## the gas-phase dissociative ionization e⁻ + AlMe2(iPr) → AlMe2 + iPr⁺ + 2 e⁻
ωB97M-V//ωB97X-D3(BJ) results
remark: not checked against measurements
thermochemical threshold Eth(0 K): 10.39 eV

## the gas-phase dissociative ionization e⁻ + TiCl2(OH)2 → TiCl(OH)2 + Cl⁺ + 2 e⁻
CCSD(T)//ωB97X-D3(BJ) results
remark: not checked against measurements; some of this molecule's thresholds have a large triples correction
thermochemical threshold Eth(0 K): 16.99 eV

## the gas-phase dissociative ionization e⁻ + ReF2 → ReF⁺ + F + 2 e⁻
CCSD(T)//ωB97X-D3(BJ) results
remark: not checked against measurements
thermochemical threshold Eth(0 K): 13.57 eV

## gas-phase dissociative electron attachment e⁻ + TeMe(SiH3) → Te(SiH3)⁻ + CH3
PBE0-D3(BJ)//ωB97X-D3(BJ) results
remark: not checked against measurements
thermochemical threshold Eth(0 K): -0.15 eV